Simulation summary

[r²SCAN] Er-Ag-Sn compound Er3Ag4Sn4 in No. 71: formation energy = -0.5 eV/atom
[r2SCAN+rVV10] PbRu15C64O64 in No. 12: formation energy = -0.7 eV/atom
[r2SCAN+rVV10] potassium praseodymium telluride (KPrTe2) in No. 166: formation energy = -1.7 eV/atom
[r²SCAN] Ca-Cu-Ga compound Ca2CuGa3 in No. 8: formation energy = -0.5 eV/atom
[r²SCAN] copper mercury indium sulfide (Cu2HgIn2S5) in No. 20: formation energy = -0.6 eV/atom
[r2SCAN+rVV10] Sc3GaC3 in Pmma: formation energy = -0.6 eV/atom
[r2SCAN+rVV10] CdAlSbS in No. 160: formation energy = -0.6 eV/atom
[r²SCAN] bismuth indium vanadium oxide (Bi15InV16O64) in No. 119: formation energy = -2.1 eV/atom
[r²SCAN] LaPtAl in Pnma: formation energy = -1.1 eV/atom
[r2SCAN+rVV10] spinel CdIn2Se4 in Fd-3m: formation energy = -0.7 eV/atom
[r2SCAN+D4] GeAs2Te4 in No. 166, no spin: formation energy = 0.0 eV/atom
[r²SCAN] ReBe4Cd3Sn8P16 in No. 82: formation energy = -0.2 eV/atom
[r²SCAN] SrSi7P10 in No. 1: formation energy = -0.3 eV/atom
[HSE] Na2BaSnS4 in I-42m: formation energy = -1.3 eV/atom
[r2SCAN+rVV10] Bi3SbTe2 in P-3m1: formation energy = -0.2 eV/atom
[r²SCAN] Y-Co-Ga compound YCoGa5 in No. 123: formation energy = -0.4 eV/atom
[r2SCAN+rVV10] strontium erbium fluoride (SrErF5) in No. 15: formation energy = -4.5 eV/atom
[r2SCAN+rVV10] lutetium telluride (Lu2Te3) in No. 70: formation energy = -1.6 eV/atom
[r²SCAN] lithium lutetium bromide (Li3LuBr6) in No. 5: formation energy = -1.9 eV/atom
[r2SCAN+rVV10] HfCd7Sn8Sb8As8 in No. 1: formation energy = -0.1 eV/atom
[r2SCAN+rVV10] copper mercury aluminum sulfide (CuHg2AlS4) in No. 82: formation energy = -0.6 eV/atom
[r2SCAN+rVV10] Ca-In-Sn compound Ca3InSn3 in No. 2: formation energy = -0.7 eV/atom
[r2SCAN+rVV10] scandium hafnium silicide (Sc5Hf5Si6) in No. 38: formation energy = -0.8 eV/atom
[r²SCAN] Zr-Rh-Pd compound Zr2Rh3Pd3 in No. 47: formation energy = -0.8 eV/atom
[HSEsol] magnesium cadmium beryllium telluride (Mg7Cd24BeTe32) in No. 42: formation energy = -0.6 eV/atom
[r2SCANh] BiCu16P15N32 in No. 82: formation energy = -0.2 eV/atom
[r²SCAN] cadmium gallium selenide (Cd2Ga2Se5) in No. 4: formation energy = -0.7 eV/atom
[r²SCAN] zirconium germanide (ZrGe) in No. 198: formation energy = -0.6 eV/atom
[r2SCAN+rVV10] magnesium zinc oxide (Mg2ZnO3) in No. 164: formation energy = -2.5 eV/atom
[r2SCAN+rVV10] potassium lithium aluminum selenide (KLi3Al4Se6) in No. 12: formation energy = -1.1 eV/atom
[r²SCAN] PbFCl-type LaSeF: formation energy = -3.3 eV/atom
[r²SCAN] strontium magnesium tungsten oxide (Sr2MgWO6) in No. 225: formation energy = -3.0 eV/atom